trigonal CoRhIr (space group P3m1, #156) by r²SCAN → distance between the nearest cobalt and iridium atoms 2.58 Å, distance between the nearest cobalt and rhodium atoms 2.58 Å
monoclinic RaGa2I8 (space group C2/m, #12) by r2SCAN+rVV10 → distance between the nearest gallium and iodine atoms 2.56 Å, distance between the nearest radium and iodine atoms 3.55 Å
ZnNbF6 (space group P312) by r²SCAN → distance between the nearest niobium and fluorine atoms 1.99 Å, distance between the nearest zinc and fluorine atoms 2.03 Å
orthorhombic NiIr5 (space group Pmmn, #59) by r²SCAN → smallest iridium–iridium separation d_min 2.66 Å, distance between the nearest nickel and iridium atoms 2.66 Å
monoclinic C6H4CuN6O2 (space group P21/m, #11) by r2SCAN+rVV10 → distance between the nearest carbon and hydrogen atoms 1.08 Å, distance between the nearest carbon and oxygen atoms 1.24 Å, smallest nitrogen–nitrogen separation d_min 1.31 Å, distance between the nearest carbon and nitrogen atoms 1.33 Å, distance between the nearest copper and oxygen atoms 1.96 Å
monoclinic Tl2Gd3Cu5S8 (space group Cm, #8) by r²SCAN → distance between the nearest copper and sulfur atoms 2.25 Å, distance between the nearest gadolinium and sulfur atoms 2.67 Å, distance between the nearest thallium and copper atoms 2.96 Å, distance between the nearest thallium and sulfur atoms 3.07 Å
tetragonal YCmV2O8 (space group I-4m2, #119) by r²SCAN → distance between the nearest vanadium and oxygen atoms 1.71 Å, distance between the nearest yttrium and oxygen atoms 2.33 Å, nearest-neighbour distance d(Cm–O) 2.36 Å
monoclinic K3PaSn2Te6 (space group C2/m, #12) by r2SCAN+rVV10 → distance between the nearest protactinium and tellurium atoms 3.02 Å, distance between the nearest tin and tellurium atoms 3.17 Å, distance between the nearest potassium and tellurium atoms 3.47 Å